PdSnBiSb in Pm, on the lattice of NiSnBiSb by DFT-HSE06 -> calculated energy gap 0.00 eV
Ta3TiMn8Al4 in Pm-3m by BLYP (remark: doubtful: it includes the strain energy of another functional's geometry) -> formation energy per atom -0.27 eV per atom
Cd4SSe2Te in R3m by DFT-r2SCAN -> formation energy per atom -0.59 eV per atom
SnReF6 in R-3, on the lattice of PbReF6 by DFT (LDA) -> magnetization M 0.38 μ_B/atom
Sr3Ca3Zn2 in Pmma by DFT-r2SCAN -> mean atomic volume 37.6 Å^3/atom
Li4Sr4As3P in Pm by DFT-r2SCAN -> hole effective mass (harmonic mean over directions) 0.358 m_e
HfSe2 (hafnium diselenide) in Pnma by DFT-r2SCAN -> mean atomic volume 20.8 Å^3/atom
WCo2Zn in P4/mmm, -2.4% biaxial strain in the (001) plane, other dimensions held by HISS+SOC -> calculated energy gap 0.00 eV